First-principles data

According to PBEsol, HfMoN₂ [#174] (remark: doubtful: it includes the strain energy of another functional's geometry) has a formation energy of -1.28 eV per atom.

According to PET-MAD-S 1.6+D3(BJ) (machine-learned potential), Al₄TeSeS₂ [#156] has a formation energy of -0.79 eV per atom.

According to PBEsol, Pb5Sn5S6Te4 [Cm] has a formation energy of -0.40 eV per atom.

At the revPBE level, PbSrRu₂O₆ [#44] shows a formation energy of -1.32 eV per atom.

According to PBEsol, Sr2TiHfO6 [P4mm] (remark: doubtful: it includes the strain energy of another functional's geometry) has a formation energy of -3.29 eV per atom.

At the PBE level, TiSiO₄ [#113] shows a formation energy of -2.76 eV per atom.

According to PBE+D3(BJ), Hg₂Mg₂S₃Se [#156] (remark: doubtful: it includes the strain energy of another functional's geometry) has a formation energy of -0.77 eV per atom.

According to PBE, PbGe₂C [#156] (remark: doubtful: it includes the strain energy of another functional's geometry) has a formation energy of 0.46 eV per atom.

According to MACE-MPA-0 (machine-learned potential), AuAgSb [P4/nmm] has a formation energy of 0.01 eV per atom.

According to PBE, Sc4MnSi3 [I4/mcm] has a formation energy of -0.69 eV per atom.

According to SCAN, In3AlAs3P [R3m] (remark: doubtful: it includes the strain energy of another functional's geometry) has a formation energy of -0.39 eV per atom.

At the MACE-MPA-0 (machine-learned potential) level, YSc₂N₃ [#63] shows a formation energy of -1.83 eV per atom.